| compound | symmetry | case | functional | remark | result | experiment |
|---|---|---|---|---|---|---|
| ZrVAl2 | I4/mmm, #139 | - | MS2 | - | density of states within about 0.2 eV of the Fermi level 0.530 states/eV per atom; mean Fermi velocity 4.318 10⁵ m/s | - |
| Pt7Mg | Fm-3m, #225 | - | optB86b-vdW | doubtful | density of states within about 0.2 eV of the Fermi level 1.063 states/eV per atom | - |
| CuZn5 | R32, #155 | - | N12 | - | density of states within about 0.2 eV of the Fermi level 0.168 states/eV per atom | - |
| HfCdNAs | R-3m, #166 | - | LDA | - | density of states within about 0.2 eV of the Fermi level 0.396 states/eV per atom | - |
| CdAg2VS4 | I-4, #82 | - | r2SCAN | - | density of states within about 0.2 eV of the Fermi level 0.298 states/eV per atom; spin polarisation near the Fermi level 100 %; largest spin moment on one atom 1.085 μB | - |
| germanium telluride | Cmcm, #63 | - | LDA | doubtful: it relaxed to a cell whose proportions differ from the given one's by over 8% | density of states within about 0.2 eV of the Fermi level 0.230 states/eV per atom; mean Fermi velocity 5.398 10⁵ m/s | - |
| TaNb2Au6 | R-3m | at 6 GPa | HSE06 | - | density of states within about 0.2 eV of the Fermi level 0.211 states/eV per atom | - |
| Pt2NiSi6 | P-3m1, #164 | - | HSE06 | - | density of states within about 0.2 eV of the Fermi level 0.241 states/eV per atom | - |
| Hf4AuGaN2 | P-6m2, #187 | - | HSE06 | - | density of states within about 0.2 eV of the Fermi level 0.280 states/eV per atom | - |
| Ti2PdNiZn2In2 | P-4m2, #115 | at the lattice parameters of Zr2PdNiZn2In2 | r2SCAN+rVV10 | - | density of states within about 0.2 eV of the Fermi level 0.517 states/eV per atom | - |
| Cu3AsSe4 | P-43m, #215 | under 0.5 GPa | HSE06 | - | density of states within about 0.2 eV of the Fermi level 0.148 states/eV per atom | - |
| L12 NbIr3 | - | - | PBEsol | - | density of states within about 0.2 eV of the Fermi level 0.394 states/eV per atom; mean Fermi velocity 6.090 10⁵ m/s; shear modulus (Hill average) 221.8 GPa; Young's modulus (Hill average) 549.2 GPa; elastic constant C11 569.5 GPa; elastic constant C12 238.7 GPa | - |
| In5N4 | R-3m, #166 | - | rVV10 | - | density of states within about 0.2 eV of the Fermi level 0.091 states/eV per atom | - |
| AlPtNiZn | I-4m2 | - | PBEsol | - | density of states within about 0.2 eV of the Fermi level 0.310 states/eV per atom; mean Fermi velocity 7.646 10⁵ m/s; shear modulus (Hill average) 69.30 GPa; Young's modulus (Hill average) 185.3 GPa; elastic constant C11 254.9 GPa; elastic constant C12 139.2 GPa | - |
| AgCu | P4/mmm, #123 | - | N12 | - | density of states within about 0.2 eV of the Fermi level 0.286 states/eV per atom; mean Fermi velocity 10.35 10⁵ m/s; shear modulus (Hill average) 37.42 GPa; Young's modulus (Hill average) 101.3 GPa; elastic constant C11 173.4 GPa; elastic constant C12 73.60 GPa | - |
| Mg3Zr2 | R-3m, #166 | biaxially strained by +3% in the (0001) plane | HSE06 | - | density of states within about 0.2 eV of the Fermi level 0.365 states/eV per atom; energy relative to the unstrained cell 18.48 meV/atom; mean in-plane stress, positive in tension 3.980 GPa | - |
| Au3CuAg2 | C2/m | +1.5% uniaxial strain along [010] | r2SCAN | - | density of states within about 0.2 eV of the Fermi level 0.262 states/eV per atom; energy relative to the unstrained cell 0.287 meV/atom; uniaxial stress, positive in tension 0.449 GPa | - |
| iron monosilicide | Pm-3m, #221 | biaxially strained by +2% in the (110) plane | PBEsol | doubtful: the average over energy may be far from the value at the Fermi level itself, and can even change the other way | density of states within about 0.2 eV of the Fermi level 0.357 states/eV per atom | - |
| VRh3 | Pm-3m | -2.4% uniaxial strain along [001] | MS1 | - | density of states within about 0.2 eV of the Fermi level 0.482 states/eV per atom; mean Fermi velocity 5.292 10⁵ m/s; energy relative to the unstrained cell 8.678 meV/atom; uniaxial stress, positive in tension -7.951 GPa | - |
| LaMn2Ga2 | I4/mmm, #139 | - | LDA | not the ground state | density of states within about 0.2 eV of the Fermi level 1.009 states/eV per atom; spin polarisation near the Fermi level -43.97 %; largest spin moment on one atom 2.247 μB | - |
| FeV | Pm-3m, #221 | (001)-plane biaxial strain: -3%, cell clamped out of plane | r2SCAN+SOC | doubtful | density of states within about 0.2 eV of the Fermi level 0.891 states/eV per atom; largest spin moment on one atom 2.095 μB; largest orbital moment on one atom, in size 0.034 μB | unstrained FeV (Pm-3m): ordered moment = 0.91 μB (for Fe, ordered alloy, average Fe moment) |
| FeSb2 | I4/mcm | - | HSE06 | - | density of states within about 0.2 eV of the Fermi level 0.320 states/eV per atom; spin polarisation near the Fermi level 33.44 %; largest spin moment on one atom 3.219 μB | - |
| HfRuTiSi2 | I-4m2, #119 | at the lattice parameters of HfRuNiSi2 | HSE06 | - | density of states within about 0.2 eV of the Fermi level 0.420 states/eV per atom | - |
| La2AsTe | R-3m, #166 | biaxially strained by +0.5% in the (11-20) plane | r2SCAN+SOC | - | density of states within about 0.2 eV of the Fermi level 0.443 states/eV per atom; mean Fermi velocity 5.352 10⁵ m/s; energy relative to the unstrained cell 0.572 meV/atom; mean in-plane stress, positive in tension 0.576 GPa | - |